{"compound": "cubic BN", "system": "O_i, q = +1, 1 unpaired spin", "method": "HSE06", "remark": "from a small supercell, whose images affect the defect strongly", "distance between O and its nearest N neighbour [Å]": 1.27, "radial force constant of the shortest O–N pair [eV/Å²]": 59.0, "distance between O and its 2 nearest B neighbours [Å]": 1.48, "O–B bond-stretching force constant (2 nearest B neighbours) [eV/Å²]": 10.4}
{"compound": "AlN", "system": "O_i, charge state q = 0", "method": "PBEsol", "distance between O and its nearest N neighbour [Å]": 1.47, "radial force constant of the shortest O–N pair [eV/Å²]": 20.9, "distance between O and its nearest Al neighbour [Å]": 1.75, "radial force constant of the shortest O–Al pair [eV/Å²]": 16.5, "interatomic distance r_O–Al (2nd nearest Al) [Å]": 1.84, "O–Al stretching force constant for the 2nd nearest Al atom [eV/Å²]": 9.6}